DFT results

HSE06 on r2SCAN+rVV10 geometries run on freestanding Hf0.5Zr0.5O2 membrane with (001) faces and 2 cation layers, derived from the tetragonal P42/nmc polymorph, indexed on a 3.6 × 3.6 × 5.2 Å cell, Hf and Zr in alternate planes, in-plane lattice relaxed, with areas as cut, bare, held to its symmetry (remark: not checked against measurements; keeps its phase only while its symmetry is held; the k-mesh can miss a band edge) finished: E_vac − E_VBM averaged over both surfaces = 9.44 eV, electron affinity E_vac − E_C (avg. of both sides) = 2.97 eV, theoretical band gap (counting any surface states) = 6.5 eV